HSE06+D3(BJ) gives Te2AsPCl2 in Cm, #8 (remark: without LO-TO splitting) a highest Γ-point phonon frequency of 351 1/cm. DFT (LDA) gives CsAgF4 in P4/mmm, #123 (remark: without LO-TO splitting) a highest Γ-point phonon frequency of 575 1/cm. MACE-MPA-0 (machine-learned potential) gives BaCu2S2 in I4/mmm (+3.6% shear strain between [001] and [100]) (remark: without LO-TO splitting) a highest Γ-point phonon frequency of 257 1/cm. PET-OMAD-S (machine-learned potential) predicts that AuGaS2 in I-42d, #122 (remark: without LO-TO splitting) has a highest Γ-point phonon frequency of 345 1/cm. hybrid DFT (HSE06) gives LuGaSn2 in P4/nmm, #129 (remark: without LO-TO splitting) a highest Γ-point phonon frequency of 160 1/cm. r²SCAN+D3(BJ) gives Al2TeSe in P63mc (remark: without LO-TO splitting) a highest Γ-point phonon frequency of 451 1/cm. MACE-MPA-0 (machine-learned potential) predicts that ordered LaZn1.5Hg2.5 in C2, #5 (remark: without LO-TO splitting) has a highest Γ-point phonon frequency of 184 1/cm. PET-OMAD-S (machine-learned potential) predicts that Cu2SnP2 in I-42d, #122 (remark: without LO-TO splitting) has a highest Γ-point phonon frequency of 363 1/cm. EAM (force field) predicts that Zr4Mo3 in C2/m, #12 (remark: without LO-TO splitting) has a highest Γ-point phonon frequency of 243 1/cm. r²SCAN+D3(BJ) predicts that CBr3F in Pnma (at 4.5 GPa) (remark: without LO-TO splitting) has a highest Γ-point phonon frequency of 1059 1/cm. PET-MAD-S 1.6+D3(BJ) (machine-learned potential) predicts that SrSiV2O8 in P-3m1, #164 (remark: without LO-TO splitting) has a highest Γ-point phonon frequency of 1034 1/cm. CHGNet 0.3.0 (machine-learned potential) gives LiCuVF6 in P312, #149 (remark: without LO-TO splitting) a highest Γ-point phonon frequency of 400 1/cm. MACE-MPA-0 (machine-learned potential) gives Fe4Pt3Mn in Pmmm, #47 (remark: without LO-TO splitting) a highest Γ-point phonon frequency of 231 1/cm. SevenNet-0+D3(BJ) (machine-learned potential) gives LiScZr2O6 in R3, #146 (remark: without LO-TO splitting) a highest Γ-point phonon frequency of 712 1/cm. DFT-PBEsol predicts that BeAu2GeO4 in I-4, #82 (remark: without LO-TO splitting) has a highest Γ-point phonon frequency of 770 1/cm. DFT-PBEsol gives Mg4AuCu2Al in C2/m, #12 (remark: without LO-TO splitting) a highest Γ-point phonon frequency of 312 1/cm. hybrid DFT (HSE06) predicts that ZrAgGa in P63/mmc, #194 (remark: without LO-TO splitting) has a highest Γ-point phonon frequency of 222 1/cm. AM05 predicts that CsSe3Cl in R3m, #160 (remark: without LO-TO splitting) has a highest Γ-point phonon frequency of 287 1/cm. PET-MAD-S 1.6 (machine-learned potential) predicts that Mg3Cd2ZnSe6 in P-4m2, #115 (remark: without LO-TO splitting) has a highest Γ-point phonon frequency of 332 1/cm. PET-MAD-S 1.6 (machine-learned potential) predicts that Cu4SnPbS4Se2 in Cm, #8 (remark: without LO-TO splitting) has a highest Γ-point phonon frequency of 311 1/cm. MACE-MPA-0 (machine-learned potential) gives AuPd2SnBi in P3m1, #156 (remark: without LO-TO splitting) a highest Γ-point phonon frequency of 160 1/cm. MACE-MPA-0 (machine-learned potential) predicts that MgCd2HgS4 in I-42m, #121 (remark: without LO-TO splitting) has a highest Γ-point phonon frequency of 306 1/cm. DFT (r2SCAN) predicts that USn in R-3m, #166 (ε_[0001] = +2.4%, uniaxial) (remark: doubtful; without LO-TO splitting) has a highest Γ-point phonon frequency of 133 1/cm. BEEF-vdW predicts that La2CdZnAs2O2 in P-4m2, #115 (remark: without LO-TO splitting) has a highest Γ-point phonon frequency of 387 1/cm.